Simulation summary

Compound, Symmetry, Functional, Result
yttrium iridium aluminum boride YIr2AlB, #63, r²SCAN, imaginary part of the interband dielectric function at 3 eV 12; imaginary part of the interband dielectric function at 5 eV 7.6
Mn-Zn compound MnZn3, #194, r²SCAN, μ_0M_s 0.76 T; spin polarization at EF -33 %
cesium cobalt rhodium selenide CsCoRhSe3, #11, r²SCAN+rVV10, electron effective mass 4.10 mₑ
Ni-Cu compound NiCu, #194, r²SCAN, net magnetization 0.0 μB per atom